First-principles data

| compound | symmetry | case | functional | net unpaired spin inside the atomic Voronoi polyhedron [electrons] |
|---|---|---|---|---|
| monoclinic HfO2 | P21/c | Lu on Hf's site next to interstitial Li, charge +1, spin 1/2, about C1 symmetry, nucleus: Lu with 7 O at 2.18 to 2.31 Å and 1 Li at 2.60 Å, part of the defect, 2.31 Å from the atom with the most spin | r2SCAN on HSE06 geometries | 0.009 |